Computed values

A Zn atom (bonded to 4 O; to 5 O without the defect; 2.57 Å from the defect) at interstitial H (charge -1; as a hydroxyl; nearest metals Ga at 2.4 Å, In at 2.5 Å, Zn at 2.6 Å, In at 2.7 Å and Zn at 2.7 Å) in amorphous InGaZnO4 (cooled at 270 K/ps) was studied in HSE06 on r2SCAN geometries (remark: such values missed their lab check; a learned potential made the glass; it may ionize in a larger cell; metals trap two of the electrons, and in HSE06 such forms are almost never as stable as charge +1; includes a lasting rearrangement of the glass), where its quadrupole coupling C_Q of ⁶⁷Zn equals 37.9 MHz.